* clean GaN(10-10) with its in-plane lattice constants changed by +3.0%, neutral O atom on N's site, 1.40 nm² cell: r²SCAN+rVV10 mean length of the O atom's bonds to the host (in the top atomic layer) 1.93 Å, mean length of the O atom's bonds to the host (in the second atomic layer) 2.07 Å, mean length of the O atom's bonds to the host (in the third atomic layer) 2.08 Å, mean length of the O atom's bonds to the host (in the sixth atomic layer) 2.06 Å